DFT results

When the (021) surface of ZrNiH3 (Cmcm) is calculated with PET-MAD, the adsorption energy of whole H2 by a learned potential, which relaxed the structures is -0.22 eV.
When Co4Ge3Sb6Se3(02-21) surface (R-3) is calculated with PET-MAD, the adsorption energy of whole H2 by a learned potential, which relaxed the structures is -0.45 eV.
When BaLa2MnO5(102) surface (I4/mcm) is calculated with PET-MAD, the adsorption energy of whole H2 by a learned potential, which relaxed the structures is -0.09 eV.
When Mo4O7(010) surface (P-1) is calculated with PET-MAD, the adsorption energy of whole H2 by a learned potential, which relaxed the structures is -0.66 eV.
When BaMnO2(01-12) surface (P3121) is calculated with PET-MAD, the adsorption energy of whole H2 by a learned potential, which relaxed the structures is -0.60 eV.
We ran PET-MAD on Ni6GaGe2Sb(010) surface (Pmc21) and found that its adsorption energy of whole H2 by a learned potential, which relaxed the structures is -0.21 eV.